Calculated properties

GGA-PBEsol gives CaPd<sub>2</sub>PGe in I4mm (remark: without LO-TO splitting) a top zone-centre optical mode of 328 cm^-1.
MACE-MPA-0 (machine-learned potential) gives Y2Cu3Zn in R-3m (remark: without LO-TO splitting) a top zone-centre optical mode of 177 cm^-1.